| Crystal | System | Functional | Remark | Quadrupole coupling C_Q of ¹⁷O [MHz] | Field-gradient asymmetry η |
|---|---|---|---|---|---|
| amorphous form of InGaZnO4 | O atom (bonded to 3 In and 1 Ga; 2.65 Å from the defect) at interstitial H (charge -1; as H on metal; nearest metals Ga at 1.6 Å, In at 2.5 Å, In at 2.8 Å, In at 3.1 Å and Ga at 3.2 Å) | r²SCAN | such values missed their lab check; a learned potential made the glass; usually not the lowest form at this charge | 2.04 | 0.47 |